Computed values

| Compound | Space group | System | Functional | Optical transition energy (median) [eV] | Energy relative to the unstrained structure [meV per atom] | Uniaxial stress σ (positive in tension) [GPa] |
|---|---|---|---|---|---|---|
| palmierite-type Ba3V2O8 | - | +0.5% uniaxial strain along [1-100] | GGA-PBEsol | 7.424 | 0.057 | 0.386 |
| Cu2B2S3Se | Pc | -1.5% uniaxial strain along [100] | GGA-PBEsol | 4.959 | 1.750 | -2.462 |